DFT results

MgCN<sub>2</sub> (space group R-3m, no. 166) by G0W0 from HSE06 -> minimum direct energy gap E<sub>g</sub> from HSE06-based G₀W₀ 7.38 eV, E<sub>g</sub>^dir − E<sub>g</sub> (HSE06+G0W0) 0.42 eV
BaW2O6(SeO3) (space group P21) by G0W0 from HSE06 -> minimum direct energy gap E<sub>g</sub> from HSE06-based G₀W₀ 6.22 eV, E<sub>g</sub>^dir − E<sub>g</sub> (HSE06+G0W0) 0.05 eV